Computed values

When a neutral Rh vacancy (site 1 of 2) in IrRh4Al5 (space group P4/mmm) (40-atom cell, from the pure elements) is calculated with MS-PBEl (remark: doubtful: it includes the strain energy of another functional's geometry), the formation energy E_f is 2.49 eV.

We ran DFT (LDA) on a neutral Sn vacancy (site 2 of 2) in MgPb2Sn2Se5 (space group Imm2) (30-atom cell, from the pure elements) (remark: doubtful: it includes the strain energy of another functional's geometry) and found that its formation energy E_f is 1.19 eV.

When v_Zr^{×} in Sc-Zr-Ir-Ag compound ScZrIrAg (space group F-43m, no. 216) (32-atom cell, from the pure elements) is calculated with DFT (r2SCAN), the formation energy E_f is 1.03 eV.

When S_Se^{×} (6-fold site) in Ge8 S1 Se2 Te5 (space group Pm, no. 6) (32-atom cell, from the pure elements) is calculated with PET-OMat-S (machine-learned potential), the formation energy E_f is 0.10 eV.

When v_O^{×} (site 1 of 6) in zinc oxide (space group P3m1, no. 156) (36-atom cell, O-rich) is calculated with hybrid DFT (HSE06) (remark: doubtful: it includes the strain energy of another functional's geometry), the formation energy E_f is 3.96 eV.

When v_Pd^{×} (next to 10 Au and 2 Pd) in Pd-Au compound Pd3Au7 (space group C2/m, no. 12) (30-atom cell, Au-rich) is calculated with PET-MAD-S 1.6 (machine-learned potential), the formation energy E_f is 0.67 eV.

When v_Ti^{×} (site 1 of 3) in hafnium titanium aluminum carbide (HfTi3Al2C2) (space group P3m1, no. 156) (32-atom cell, from the pure elements) is calculated with DFT (r2SCAN), the formation energy E_f is 6.09 eV.

When Mg_Ag^{×} (next to 6 Ag, 2 Al and 6 Mg) in Mg-Ag-Al compound Mg5Ag6Al (space group C2/m, no. 12) (24-atom cell, from the pure elements) is calculated with DFT (r2SCAN), the formation energy E_f is 0.44 eV.

We ran DFT-PBEsol on v_Br^{×} in Br1 H1 Na2 O1 (space group P21/m, no. 11) (30-atom cell, from the pure elements) and found that its formation energy E_f is 3.95 eV.

When v_I^{×} (site 1 of 6) in indium aluminum iodide (InAlI4) (space group P21/m, no. 11) (24-atom cell, from the pure elements) is calculated with DFT (LDA) (remark: doubtful: it includes the strain energy of another functional's geometry), the formation energy E_f is 2.94 eV.

We ran hybrid DFT (HSE06) on v_Sc^{×} in Mg-Sc-Zn compound Mg4ScZn5 (space group P4/mmm, no. 123) (40-atom cell, from the pure elements) (remark: doubtful: it includes the strain energy of another functional's geometry) and found that its formation energy E_f is 1.37 eV.

We ran hybrid DFT (HSE06) on Ga_Hf^{×} in Hf-Mn-Ga compound HfMn4Ga (space group F-43m, no. 216) (24-atom cell, from the pure elements) (remark: doubtful: it includes the strain energy of another functional's geometry) and found that its formation energy E_f is 0.64 eV.

We ran hybrid DFT (HSE06) on O_i^{×} in Sr-Pt compound SrPt3 (space group R-3m, no. 166) (36-atom cell, Sr-rich) (remark: doubtful: it includes the strain energy of another functional's geometry) and found that its formation energy E_f is -0.37 eV.

When v_Cu^{×} in lanthanum palladium copper germanide (La2PdCuGe2) (space group P-6m2, no. 187) (24-atom cell, from the pure elements) is calculated with optB88-vdW (remark: doubtful: it includes the strain energy of another functional's geometry), the formation energy E_f is 1.06 eV.

We ran PET-OMat-S (machine-learned potential) on v_Mg^{×} (next to 10 Mg and 2 Sn) in Mg-Ni-Sn compound Mg14NiSn (space group P-6m2, no. 187) (32-atom cell, from the pure elements) and found that its formation energy E_f is 0.70 eV.

When v_Cd^{×} (site 4 of 5) in Cd5 Pb3 S6 Te2 (space group Cm, no. 8) (32-atom cell, from the pure elements) is calculated with hybrid DFT (HSE06), the formation energy E_f is 1.73 eV.

We ran DFT-PBEsol on H_i^{×} in scandium germanide (Sc5Ge3) (space group Fmmm, no. 69) (32-atom cell, Ge-rich) and found that its formation energy E_f is -1.20 eV.

We ran DFT (r2SCAN) on a neutral Ba vacancy (13-fold site) in Ba5GaSi2 (space group I4/mcm) (32-atom cell, from the pure elements) and found that its formation energy E_f is 1.43 eV.

We ran r²SCAN+rVV10 on a neutral As-on-Al antisite (next to 2 As and 2 Sb) in InAl3As3Sb (space group C2) (48-atom cell, from the pure elements) (remark: doubtful: it includes the strain energy of another functional's geometry) and found that its formation energy E_f is 2.20 eV.

When H_i^{×} in potassium manganese sulfide (K2Mn3S4) (space group P2/c, no. 13) (36-atom cell, from the pure elements) is calculated with DFT (r2SCAN) (remark: not the ground state), the formation energy E_f is 0.60 eV.

We ran PET-OMAD-S (machine-learned potential) on v_Ga^{×} (site 3 of 4) in copper gallium telluride (CuGa5Te8) (space group C2, no. 5) (42-atom cell, from the pure elements) and found that its formation energy E_f is 1.49 eV.

We ran DFT (r2SCAN) on Nb_Li^{×} (site 1 of 3) in lithium niobium oxide (Li5NbO5) (space group C2/c, no. 15) (44-atom cell, from the pure elements) and found that its formation energy E_f is 3.56 eV.

We ran DFT-PBEsol on a neutral Se vacancy in Sc2AsSe (space group P4/mmm) (32-atom cell, from the pure elements) and found that its formation energy E_f is 3.91 eV.

When v_Te^{×} (site 2 of 3) in Ga1 In4 Se2 Te3 (space group Cm, no. 8) (30-atom cell, from the pure elements) is calculated with vdW-DF-cx (remark: doubtful: it includes the strain energy of another functional's geometry), the formation energy E_f is 1.03 eV.

When a neutral Cu-on-Mg antisite (12-fold site) in Mg2ScCu (space group P4mm) (32-atom cell, from the pure elements) is calculated with DFT (LDA) (remark: doubtful: it includes the strain energy of another functional's geometry), the formation energy E_f is 0.57 eV.

We ran SevenNet-l3i5 (machine-learned potential) on v_Ni^{×} (site 2 of 2) in Ti-Pd-Ni compound Ti8PdNi3 (space group P4/mmm, no. 123) (48-atom cell, from the pure elements) and found that its formation energy E_f is 1.61 eV.

When a neutral Mg vacancy (site 2 of 2) in Mg2CdZnO4 (space group P4/mmm) (32-atom cell, from the pure elements) is calculated with DFT-PBEsol (remark: doubtful), the formation energy E_f is 6.91 eV.

We ran DFT (LDA) on v_Mg^{×} (site 3 of 3) in Sr-Mg-Ga compound SrMg6Ga2 (space group P4/mmm, no. 123) (36-atom cell, from the pure elements) (remark: doubtful: it includes the strain energy of another functional's geometry) and found that its formation energy E_f is 1.34 eV.

We ran PET-OMAD-S (machine-learned potential) on v_Zr^{×} in Zr-Pd-Cu compound Zr2Pd9Cu (space group P4/mmm, no. 123) (24-atom cell, from the pure elements) and found that its formation energy E_f is 5.11 eV.

When Li_i^{×} in Hf2 S2 Se1 Te1 (space group P1, no. 1) (24-atom cell, from the pure elements) is calculated with r²SCAN-L (remark: doubtful: it includes the strain energy of another functional's geometry), the formation energy E_f is -1.36 eV.

When a neutral C vacancy (site 1 of 2) in Si5C3 (space group I-42m) (40-atom cell, C-rich) is calculated with DFT-PBEsol (remark: doubtful), the formation energy E_f is 2.74 eV.

When v_Hf^{×} (3-fold site) in C3 Hf4 S1 (space group R-3m, no. 166) (32-atom cell, from the pure elements) is calculated with hybrid DFT (HSE06) (remark: doubtful: it includes the strain energy of another functional's geometry), the formation energy E_f is 2.96 eV.